First-principles data

RPBE//r²SCAN+rVV10 run on amorphous Si3N4 with 4.3 F and 4.3 NH per nm², etch step (*N)SiF3 + Cl(g) → *N• + SiClF3(g) (Cl• breaking the last Si-N back bond, from the Si side; once the site has reacted with 2 HF), at a site where one Si atom starts bonded to F at 1.57, F at 1.58, F at 1.58, N at 1.67 Å, 1.16 nm² cell (remark: not checked against measurements; its edge-sharing tetrahedra may be unusually reactive; one patch of a glass that a learned potential made; one site of one small amorphous model; the surface is metastable, as it has a lower form; without the halogen atom's spin-orbit coupling) finished: reaction energy (from the separated reactants to the separated products) = -0.21 eV
rev-vdW-DF2//r²SCAN+rVV10 run on amorphous SiO₂ with a free OH density of 1.4 nm⁻², etch step (*O)3Si(OH) + HF(g) + HF(g) → (*O)3SiF + HF(g) + H2O(g) (HF replacing OH, with a second HF as the proton's relay), at the Si that starts bonded to O at 1.62, O at 1.64, O at 1.64 and O at 1.66 Å, whose 1.62 Å bond breaks, 1.45 nm² cell (remark: not checked against measurements; one patch of a glass that a learned potential made; one site of one small amorphous model; the surface is metastable, as it has a lower form) finished: co-adsorption energy of both molecules before reaction (negative if bound) = -1.25 eV
B3LYP-D4/C-PCM with no outer waters run on monocation [Co(H₃SiO₄)₂(H₂O)₄]⁺ in water solution, octahedral, singlet, ligand bound by 2 O, protonated at O ×6; ligand, in any protonation state: silicate finished: shortest bond length from Co to the ligand's O = 1.864 Å, longest bond length from Co to the ligand's O = 1.871 Å, shortest bond length from Co to water = 1.931 Å, longest bond length from Co to water = 1.961 Å
HSE06 run on cubic Sc₂O₃ (Ia-3), O vacancy, net spin 1 μB at charge +1 and 0 μB at charge 0 finished: transition level above valence band (+1/0) = 4.22 eV, transition level below conduction band (+1/0) = 1.49 eV
HSE06 run on wurtzite AlN (P63mc), Ga on Al's site next to Ti on Al's site, charge 0, spin 1/2, about C1 symmetry, nucleus: N with 2 Al at 1.87 Å, 1 Ga at 1.93 Å and 1 Ti at 2.05 Å, 2.05 Å from the atom with the most spin finished: isotropic ¹⁴N hyperfine coupling a = -3.37 MHz, axial ¹⁴N hyperfine coupling b (A∥ = a + 2b) = 0.96 MHz, quadrupole coupling eQVzz/h of ¹⁴N = 1.00 MHz, field-gradient asymmetry η = 0.62, net spin on the atom (in its Voronoi cell) = 0.023 electrons, net s spin on the atom (in its PAW sphere) = -0.001 electrons
r²SCAN run on c-BN, Ga interstitial, in the lowest form on its migration path (remark: a rival form or path lies close; not checked against measurements) finished: relaxation volume (charge +1, Fermi level at the valence band top) = 21.0 Å³, relaxation volume (charge +1, Fermi level at the conduction band bottom) = 21.6 Å³
RPBE//r²SCAN+rVV10 run on bare cubic TaN(100), distorted, reaction BH3 → BH2* + H* (dissociative adsorption), 1.54 nm² cell (remark: r2SCAN+rVV10 missed its lab check on barriers; its electronic state is in doubt; the ideal slab's distortion is peculiar to this cell) finished: activation barrier (from the adsorbed state) = 0.76 eV, transition-state energy (relative to the separated reactants) = -1.35 eV
B3LYP-D4/C-PCM run on Si-Si scission by HF(aq) (Si model cluster: SiH₂(SiH₃)-SiH₃), 4 further explicit waters, etchant at 1 mol/L, direct path with no adduct (remark: this method missed its lab check) finished: Gibbs energy rise at 25 °C (between the two points that set ωB97M-V's barrier) = 127.4 kJ/mol
r²SCAN run on NiSi₂ (Fm-3m), In atom occupying a Ni lattice site finished: Bader charge of In = 0.20 e, magnetic moment of In = 0 μB, relaxation volume = 26.9 Å³, shortest In-Si distance = 2.60 Å
r²SCAN on HSE06 geometries run on 4H-SiC (P63mc), As on Si's site next to vanadium (V, which isn't a vacancy) on Si's site, 4H polytype, charge 0, spin 1, on the hexagonal site of Si and the quasi-cubic site of Si, about Cs symmetry, nucleus: Si with 4 C at 1.83 to 1.91 Å, 3.1 Å from the atom with the most spin, mean of 2 alike (remark: the isotropic part lacks core polarization) finished: isotropic ²⁹Si hyperfine coupling a = -17.1 MHz, axial ²⁹Si hyperfine coupling b (A∥ = a + 2b) = -0.93 MHz
r²SCAN run on amorphous indium-gallium oxide (1:2 In:Ga), O atom (bonded to 1 In and 2 Ga; 3.01 Å from the defect) at an O vacancy (charge 0; the missing O was bonded to 1 In and 2 Ga; nearest metals In at 1.7 Å, Ga at 1.8 Å, Ga at 2.8 Å, Ga at 3.1 Å and In at 3.3 Å) (remark: not checked against measurements; a learned potential made the glass; includes a lasting rearrangement of the glass; with the core hole its sign may differ) finished: initial-state O 1s binding-energy shift (relative to its element's mean in the defect-free film) = 0.06 eV, initial-state O 1s binding-energy shift (relative to the same atom without the defect) = -0.17 eV
PBEsol ΔSCF on r²SCAN+rVV10 geometries run on clean m-HfO₂(-111), O atom (bonded to H and C, and to Hf of the surface; donating an H bond to O) of intact adsorbed EtCOOH, coverage 0.76 per nm² (remark: its lab check passed, but had no case like this; at best metastable, as a reacted form is lower; a bond of the surface opens) finished: core-level O 1s binding energy (from the vacuum level of the adsorbate-free surface, calibrated to one measured line) = 537.76 eV, core-level O 1s binding-energy shift (relative to the substrate's own line) = 2.11 eV
harmonic transition-state theory on r²SCAN+rVV10//rev-vdW-DF2 run on reaction Al(EtCp)(CH3)* → Al(EtCp)* + CH3* on Al-terminated Ni2Al3(10-11) (remark: the same calculation in rev-vdW-DF2 missed its lab check on barriers; an adsorbate's ring lies on the surface, and has nearly left its metal; the barrier may be too low, as DFT didn't follow the whole path) finished: log10 of the forward rate constant in s⁻¹ (200 °C) = 9.5, log10 of the forward rate constant in s⁻¹ (300 °C) = 10.3, log10 of the forward rate constant in s⁻¹ (400 °C) = 10.8
r²SCAN+rVV10//rev-vdW-DF2 run on elementary step Al(CH₃)₃* → Al(CH₃)₂* + CH₃* over the Al termination of RuAl(100) in the presence of preadsorbed ruthenium (22.3 atoms/nm²), 1.07 nm² cell (remark: this method puts whole depositions too far uphill; the program warned about an electronic state; an adsorbed state may be short-lived; it may split as it lands; the surface itself rearranges; the layer rearranges into a lower form than its reference; the layer has a lower arrangement that the search missed; the layer is metastable) finished: reaction energy (each species adsorbed separately) = -0.39 eV
harmonic transition-state theory on RPBE//rev-vdW-DF2 run on Si₂H₆* → 2 SiH₃* on Si-terminated TaSi₂(10-12) with 15.7 nm⁻² of preadsorbed F, 1.53 nm² cell (remark: the surface itself rearranges; the layer rearranges into a lower form than its reference; it may split as it lands; the layer has a lower arrangement that the search missed; the barrier may be too high, as the path starts above the reactants' lowest state; counts from the reactant's rearranged layer; the top may be too high, as its layer is in a higher form than the reactant's; the search may have missed a lower arrangement of the layer; may include a further rebuilding of the surface; a lower path, on which other bonds change too, may exist; the reactant is unbound in this method, so this means little) finished: log10 of the forward rate constant in s⁻¹ (200 °C) = -11.7, log10 of the forward rate constant in s⁻¹ (300 °C) = -7.6, log10 of the forward rate constant in s⁻¹ (400 °C) = -4.7
r²SCAN on r²SCAN+rVV10 geometries run on bare Ge(100), with buckled dimers (p(2×2)), surface Ge atom (bonded to 4 Ge, and to Ru of the adsorbate; 1.9 Å below the adsorbate-free surface's top heavy atom) beside intact adsorbed Ru(EtCp)2, coverage 0.78 per nm² (remark: partly dissociated, with a bond stretched by over 18%) finished: Bader charge of Ge (ground state) = -0.10 e, Bader charge of Ge (with the core hole, counting its charge) = -0.41 e
LAK on r²SCAN geometries run on S_N-doped cubic BN (F-43m) at 6.25% N-site occupancy (5.3×10^21 cm^-3), periodic array of neutral dopants, at the undoped r2SCAN lattice, no spin-orbit coupling (remark: the same calculation in HSE06 missed its lab check) finished: optical effective mass of the electrons = 0.523 m_e, unscreened plasma energy = 3.75 eV
r²SCAN run on Si₃Ge:Bi (P-4m2, [Bi] = 3.8×10²⁰ cm⁻³, 1.04% of Si sites), ordered alloy, periodic array of neutral dopants, site beside 2 Si and 2 Ge, at the undoped r2SCAN lattice, site symmetry mm2, no spin-orbit coupling (remark: the same calculation in HSE06 missed its lab check; another form is close in energy, and other methods may prefer it) finished: theoretical change in the band gap (undoped host with as many electrons in jellium) = 0.000 eV
r²SCAN run on tetragonal SnO, In-N pair (In_{Sn}–N_{O}), charge -1, Cs symmetry, local vibrational mode: the 2nd highest of 2, mainly a stretch of Sn-N (remark: its lab check passed, but had no case like this; may lie within the host's longitudinal optical band) finished: isotope shift of the harmonic wavenumber (¹⁵N in place of ¹⁴N at the defect's N) = -11.9 cm-1
HISS run on single O vacancy in the near-interface region of an amorphous SiO₂/(-201)-oriented β-Ga₂O₃ structure, 1.7 Å into the β-Ga2O3 from interface 2, at a site bonded to 3 Ga, Fermi level at the VBM of β-Ga2O3, against O2 molecules (remark: one site in one model; includes a wider rearrangement of the stack; not checked against measurements) finished: formation energy (charge +1) = 0.56 eV
r²SCAN run on MoSi2 (I4/mmm), cleavage through a sheet of W on Mo sites in the (001) plane, C11b structure, 2.44 W per nm² or 1 per 4 primitive cells of the plane, neutral cell, cut between atomic planes 1.33 Å apart, with Si outermost on both sides, with W on the relaxed surface after cleaving finished: work function (of the face with W) = 4.59 eV
r²SCAN run on Bi at a Σ = 7 (321)[-111] symmetric tilt boundary in BCC Mo, substituting for Mo 0.8 Å from the boundary plane, one solute atom per 0.93 nm² (remark: this method missed its lab check) finished: segregation energy from a substitutional site in bulk Mo (negative if bound) = -1.19 eV
harmonic transition-state theory on rev-vdW-DF2 run on loss of one H atom from adsorbed N₂H₄ to the Ru(0001) surface, leaving NH₂NH* and H*, at an oxygen precoverage of 5.9 atoms per nm², 1.02 nm² cell (remark: this method missed its lab check on clean surfaces' barriers) finished: log10 of the forward rate constant in s⁻¹ (200 °C) = 4.2, log10 of the forward rate constant in s⁻¹ (300 °C) = 5.8, log10 of the forward rate constant in s⁻¹ (400 °C) = 6.9, log10 of the backward rate constant in s⁻¹ (300 °C, per site at unit coverages) = 2.9
ωB97X-D3(BJ) run on protolytic elimination of HF from ReF₆ + H₂O₂ to form Re(OOH)F₅ in the gas phase finished: Re-F distance (reacting bond in the first reactant) = 1.82 Å, Re-F Mayer bond order (reacting bond in the first reactant) = 1.07, Hirshfeld charge on the Re in the first reactant = 0.92 e, H-O distance (reacting bond in the second reactant) = 0.97 Å, H-O Mayer bond order (reacting bond in the second reactant) = 0.98